DFT results

crystal	space group	method	formation energy per atom [eV atom⁻¹]
lithium tantalum nitride (Li2TaN2)	P-3m1, trigonal	DFT-r2SCAN	-1.0
KNaCd3O4	Cm	DFT-r2SCAN	-1.3
SiH3(NH2)	Cmc21, orthorhombic	r2SCAN+D4	-0.2
calcium manganese iron oxide (Ca2MnFeO5)	Pnma, orthorhombic	r2SCAN+U+rVV10	-2.6